DFT results

the aqueous cleavage of the Hf-N bond of Hf(NH2)3-NHHf(NH2)3 (a cluster model of a nitrogen-rich nitride of Hf) by F⁻, 3 further explicit waters, etchant at 1 mol/L, a path on which the metal first binds the new group; B3LYP-D4/C-PCM (remark: this method missed its lab check; another path, with a much lower barrier, may be taken instead; the metal has fewer neighbors than in many solids, so may react far more easily than its film; the metal may hold too few waters; ωB97M-V's barriers on metals are below measured ones; forms with a further bridge, which can be much lower, were left out); rise in G at 25 °C evaluated between the same two points as the ωB97M-V barrier: 43.9 kJ/mol
aqueous oxidation of the Si-Sb bond of SiH2(OH)-SbH2 (a cluster model of antimony-doped silicon) by H2O2 with NH3, 3 further explicit waters, etchant at 1 mol/L, its parts already together, multistep oxidation; B3LYP-D4/C-PCM (remark: this method missed its lab check); rise in G at 25 °C evaluated between the same two points as the ωB97M-V barrier: 57.7 kJ/mol
the aqueous cleavage of the Si-O bond of Si(NH2)(OH)2-OSiH3 (a cluster model of silicon oxynitride) by F⁻ with NH4⁺, 3 further explicit waters, etchant at 1 mol/L, its parts already together, associative path; B3LYP-D4/C-PCM (remark: this method missed its lab check); rise in G at 25 °C evaluated between the same two points as the ωB97M-V barrier: 67.4 kJ/mol
NH2O⁻-induced splitting of the Si–N bond of the water-solvated silicon nitride cluster Si(NH2)3-N(SiH3)2, 3 further explicit waters, etchant at 1 mol/L, associative path; B3LYP-D4/C-PCM (remark: this method missed its lab check; ωB97M-V's Si-N barriers are far below those from measured etch rates); rise in G at 25 °C evaluated between the same two points as the ωB97M-V barrier: 71.6 kJ/mol
the aqueous cleavage of the B-O bond of B(OH)F-OSi(OH)3 (a cluster model of borosilicate glass) by HF with H3PO4, 3 further explicit waters, etchant at 1 mol/L, its parts already together, associative path; B3LYP-D4/C-PCM (remark: this method missed its lab check; rough, as its top isn't a saddle); rise in G at 25 °C evaluated between the same two points as the ωB97M-V barrier: 46.9 kJ/mol
the aqueous cleavage of the Ge-Ge bond of Ge(GeH3)(OH)2-GeH3 (a cluster model of germanium) by water, 4 further explicit waters, in pure water, associative path; B3LYP-D4/C-PCM (remark: this method missed its lab check; ωB97M-V's barriers for Ge and SiGe are far above those from measured etch rates); rise in G at 25 °C evaluated between the same two points as the ωB97M-V barrier: 137.4 kJ/mol
breaking by water, helped by H3PO4, of the Si-Si bond of an edge SiHF-Si on a ten-atom silicon cage capped with H (a (100)-face cluster model of silicon), in aqueous solution, 3 further explicit waters, etchant at 1 mol/L, associative path; B3LYP-D4/C-PCM (remark: this method missed its lab check); rise in G at 25 °C evaluated between the same two points as the ωB97M-V barrier: 97.6 kJ/mol
NH3-promoted aqueous-phase hydrolysis of the Ta-O linkage in the TaO(OH)2-OTaO(OH)2 cluster representing Ta2O5, 3 further explicit waters, etchant at 1 mol/L, hydrolysis; B3LYP-D4/C-PCM (remark: this method missed its lab check; rough, as its top isn't a saddle; the metal has fewer neighbors than in many solids, so may react far more easily than its film; the metal may hold too few waters; ωB97M-V's barriers on metals are below measured ones; forms with a further bridge, which can be much lower, were left out); rise in G at 25 °C evaluated between the same two points as the ωB97M-V barrier: 60.0 kJ/mol
aqueous cleavage of the Si-Si bond of Si(NH2)3-SiH3 (a cluster model of silicon-rich nitride) by water, 3 further explicit waters, in pure water, associative path; B3LYP-D4/C-PCM (remark: this method missed its lab check); rise in G at 25 °C evaluated between the same two points as the ωB97M-V barrier: 71.5 kJ/mol
the aqueous cleavage of the Si-O bond of Si(OSiH3)(OH)F-OSiH3 (a cluster model of SiO2) by H2F3⁻, 3 further explicit waters, etchant at 1 mol/L, associative path; B3LYP-D4/C-PCM (remark: this method missed its lab check); rise in G at 25 °C evaluated between the same two points as the ωB97M-V barrier: 51.4 kJ/mol
cleavage of the Si-N bond of Si(NH2)3-N(SiH3)2, a silicon nitride model cluster, by H₂O with acetic acid assistance in water, 3 further explicit waters, etchant at 1 mol/L, associative path; B3LYP-D4/C-PCM (remark: this method missed its lab check; probably overstates the barrier, as another protonated group would leave first; ωB97M-V's Si-N barriers are far below those from measured etch rates); rise in G at 25 °C evaluated between the same two points as the ωB97M-V barrier: 67.6 kJ/mol
aqueous oxidation of the Si-H bond of SiH-H on an edge of a ten-atom cage cut from silicon and capped with H, as on a (100) face (a cluster model of silicon) by H2SO5, 3 further explicit waters, etchant at 1 mol/L, its parts already together, one-step oxidation; B3LYP-D4/C-PCM (remark: this method missed its lab check; B3LYP-D4 and ωB97M-V disagree, so the saddle may be misplaced); rise in G at 25 °C evaluated between the same two points as the ωB97M-V barrier: 102.6 kJ/mol
the aqueous cleavage of the Hf-N bond of Hf(OH)3-NH2 (a cluster model of the oxidised surface of a nitride of Hf) by HF, 3 further explicit waters, etchant at 1 mol/L, a path on which the metal first binds the new group; B3LYP-D4/C-PCM (remark: this method missed its lab check; the metal has fewer neighbors than in many solids, so may react far more easily than its film; the metal may hold too few waters; ωB97M-V's barriers on metals are below measured ones); rise in G at 25 °C evaluated between the same two points as the ωB97M-V barrier: 65.4 kJ/mol
H3O⁺-mediated hydrolytic cleavage of the Si-O linkage in Si(OH)3-OSi(CH3)3, a cluster model for a silylated oxide or low-k dielectric film, in water, 3 further explicit waters, etchant at 1 mol/L, associative path; B3LYP-D4/C-PCM (remark: this method missed its lab check; probably too high, as the hydronium must stay beside the bond); rise in G at 25 °C evaluated between the same two points as the ωB97M-V barrier: 98.1 kJ/mol
hydrolysis of the Si–O bond in the SiO2 cluster model Si(OH)3-OSi(OH)2F by H2O in aqueous solution, 3 further explicit waters, in pure water, associative path; B3LYP-D4/C-PCM (remark: this method missed its lab check); rise in G at 25 °C evaluated between the same two points as the ωB97M-V barrier: 89.7 kJ/mol
Si–N bond cleavage in the silicon nitride cluster model Si(NHSiH3)(NH2)2-NHSiH3 by F⁻ with NH4⁺ in aqueous solution, 3 further explicit waters, etchant at 1 mol/L, its parts already together, associative path; B3LYP-D4/C-PCM (remark: this method missed its lab check; probably overstates the barrier, as another protonated group would leave first; ωB97M-V's Si-N barriers are far below those from measured etch rates); rise in G at 25 °C evaluated between the same two points as the ωB97M-V barrier: 51.6 kJ/mol
silicon nitride wet-etch step in which water, aided by HF, cleaves the Si-N bond of the model cluster Si(NH2)3-NH2 in aqueous solution, 3 further explicit waters, etchant at 1 mol/L, associative path; B3LYP-D4/C-PCM (remark: this method missed its lab check; another of the molecules may react from a side branch more easily; ωB97M-V's Si-N barriers are far below those from measured etch rates); rise in G at 25 °C evaluated between the same two points as the ωB97M-V barrier: 30.1 kJ/mol
aqueous oxidation of the Si-Si bond of Si(OH)3-SiH2BH3⁻ (a cluster model of boron-doped silicon) by HO2⁻, 3 further explicit waters, etchant at 1 mol/L, multistep oxidation; B3LYP-D4/C-PCM (remark: this method missed its lab check; continuum solvation is poor at so high a charge); rise in G at 25 °C evaluated between the same two points as the ωB97M-V barrier: 45.5 kJ/mol
the aqueous cleavage of the Mo-O bond of MoO2(OH)-OMoO2OH (a cluster model of MoO3) by F⁻, 1 further explicit water, etchant at 1 mol/L, a path on which the metal first binds the new group; B3LYP-D4/C-PCM (remark: this method missed its lab check; the metal has fewer neighbors than in many solids, so may react far more easily than its film; the metal may hold too few waters; with so few waters the barrier may be far off; ωB97M-V's barriers on metals are below measured ones; forms with a further bridge, which can be much lower, were left out); rise in G at 25 °C evaluated between the same two points as the ωB97M-V barrier: 25.9 kJ/mol
aqueous oxidation of the Si-Sb bond of SiH2(OH)-SbH2 (a cluster model of antimony-doped silicon) by H2O2 with HF, 3 further explicit waters, etchant at 1 mol/L, its parts already together, one-step oxidation; B3LYP-D4/C-PCM (remark: this method missed its lab check); rise in G at 25 °C evaluated between the same two points as the ωB97M-V barrier: 84.4 kJ/mol
the aqueous oxidation of the Si-Si bond of SiH(OH)-SiH2 in the ring SiH(OH)(SiH2)5 (a cluster model of amorphous silicon) by peracetic acid, 3 further explicit waters, etchant at 1 mol/L, multistep oxidation; B3LYP-D4/C-PCM (remark: this method missed its lab check); rise in G at 25 °C evaluated between the same two points as the ωB97M-V barrier: 76.3 kJ/mol
SiH3-H + ClO⁻ reaction (Si–H oxidation in water), 3 further explicit waters, etchant at 1 mol/L, multistep oxidation; B3LYP-D4/C-PCM (remark: this method missed its lab check; only the oxidant's O transfer was searched, and its Cl transfer may be much faster); rise in G at 25 °C evaluated between the same two points as the ωB97M-V barrier: 83.2 kJ/mol
NH3-assisted oxidation of Si(OSiH3)2(SiH3)-H at its Si-H bond by H2O2 in aqueous solution (Si native oxide cluster model), 3 further explicit waters, etchant at 1 mol/L, its parts already together, multistep oxidation; B3LYP-D4/C-PCM (remark: this method missed its lab check); rise in G at 25 °C evaluated between the same two points as the ωB97M-V barrier: 67.7 kJ/mol
the aqueous oxidation of the Ge-Ge bond of GeH(OH)2-GeH3 (a cluster model of germanium) by H2SO5, 3 further explicit waters, etchant at 1 mol/L, its parts already together, multistep oxidation; B3LYP-D4/C-PCM (remark: this method missed its lab check; B3LYP-D4 and ωB97M-V disagree, so the saddle may be misplaced; ωB97M-V's barriers for Ge and SiGe are far above those from measured etch rates); rise in G at 25 °C evaluated between the same two points as the ωB97M-V barrier: 63.7 kJ/mol
the aqueous cleavage of the Si-O bond of SiF3-OSiH3 (a cluster model of SiO2) by water, 6 further explicit waters, in pure water, associative path; B3LYP-D4/C-PCM (remark: this method missed its lab check; rough, as its top isn't a saddle); rise in G at 25 °C evaluated between the same two points as the ωB97M-V barrier: 24.3 kJ/mol
Si-Si oxidation in the Si(OH)3-SiH2SiH3 silicon cluster model by H2O2(aq), 3 further explicit waters, etchant at 1 mol/L, multistep oxidation; B3LYP-D4/C-PCM (remark: this method missed its lab check); rise in G at 25 °C evaluated between the same two points as the ωB97M-V barrier: 85.9 kJ/mol
oxidation of the Si-Si bond in the SiH(OSiH3)2-SiH3 cluster (a model for the native oxide of silicon) by H2O2 in the presence of HCl in aqueous medium, 3 further explicit waters, etchant at 1 mol/L, its parts already together, one-step oxidation; B3LYP-D4/C-PCM (remark: this method missed its lab check); rise in G at 25 °C evaluated between the same two points as the ωB97M-V barrier: 107.6 kJ/mol
aqueous cleavage of the Si-O bond of Si(OH)3-OPO(OH)2 (a cluster model of phosphosilicate glass) by HF with H3PO4, 3 further explicit waters, etchant at 1 mol/L, its parts already together, associative path; B3LYP-D4/C-PCM (remark: this method missed its lab check); rise in G at 25 °C evaluated between the same two points as the ωB97M-V barrier: 43.4 kJ/mol
Si-O scission by HF2⁻(aq) in SiH(CH3)2-OSiH3 (silylated oxide/low-k cluster model), 3 further explicit waters, etchant at 1 mol/L, associative path; B3LYP-D4/C-PCM (remark: this method missed its lab check); rise in G at 25 °C evaluated between the same two points as the ωB97M-V barrier: 82.6 kJ/mol
aqueous cleavage of the Si-B bond of SiH2(OH)-BH3⁻ (a cluster model of boron-doped silicon) by water (helped by NH3), 3 further explicit waters, etchant at 1 mol/L, direct path with no adduct; B3LYP-D4/C-PCM (remark: this method missed its lab check); rise in G at 25 °C evaluated between the same two points as the ωB97M-V barrier: 127.7 kJ/mol
Si-C oxidation in Si(OH)2F-CH2SiH3 (SiC or SiCO cluster model) by H2O2, aqueous, 3 further explicit waters, etchant at 1 mol/L, multistep oxidation; B3LYP-D4/C-PCM (remark: this method missed its lab check); rise in G at 25 °C evaluated between the same two points as the ωB97M-V barrier: 127.8 kJ/mol
OH⁻-induced splitting of the Si–N bond of the water-solvated silicon nitride cluster SiF3-N(SiH3)2, 4 further explicit waters, etchant at 1 mol/L, associative path; B3LYP-D4/C-PCM (remark: this method missed its lab check; ωB97M-V's Si-N barriers are far below those from measured etch rates); rise in G at 25 °C evaluated between the same two points as the ωB97M-V barrier: 80.0 kJ/mol